DFT results

[PET-OMat-S (machine-learned potential)] FeCuSi4 (R-3m): lowest zone-center optical phonon frequency (negative if imaginary) = 112.2 cm⁻¹
[PBEsol] B2 RuAl (Pm-3m), +1% biaxial strain in the (001) plane: lowest zone-center optical phonon frequency (negative if imaginary) = 313.2 cm⁻¹
[PBE] Ag2Bi (P6/mmm): lowest zone-center optical phonon frequency (negative if imaginary) = 21.94 cm⁻¹
[PET-OMat-S (machine-learned potential)] RuS2 (Pa-3), on the lattice of RuSe2: lowest zone-center optical phonon frequency (negative if imaginary) = 121.2 cm⁻¹